First-principles data

SiMe(NMe2)3 adsorbed on bare Cu(111), coverage 1.14 per nm², intact by r²SCAN+rVV10 → shortest bond from adsorbate N to surface Cu 2.33 Å, largest change in Si-N bond length on adsorption 0.062 Å, largest change in C-N bond length on adsorption 0.034 Å, largest change in C-H bond length on adsorption -0.016 Å